DFT results

TiN(111), with a full layer of O in the places of the next N, and H on one O in three, Al atom (bonded to 3 C, and to O of the surface) of intact adsorbed AlEt3, coverage 1.08 per nm²
functional: r2SCAN+rVV10
remark: an idealized termination
Al-C bond distance: 2.01 Å
d(Al–O_surf): 1.91 Å
perpendicular height above the outermost heavy atom of the adsorbate-free substrate: 1.9 Å

Si(100)-(2×1) with two H atoms per dimer, one at each end, Al atom (in C4H10Al; bonded to 2 C, and to Si of the surface) of the adsorbed product of the step Si-H* + AlEt3 → Si-AlEt2* + C2H6, adsorbate coverage of 0.85 per nm²
functional: r2SCAN+rVV10
remark: the product may have lower forms
Al-C bond distance: 1.96 Å
d(Al–Si_surf): 2.46 Å
perpendicular height above the outermost heavy atom of the adsorbate-free substrate: 2.3 Å